Computed values

In2 P2 Sr1 (space group #166) / PET-OMAD-S (machine-learned potential) / bulk modulus 54 GPa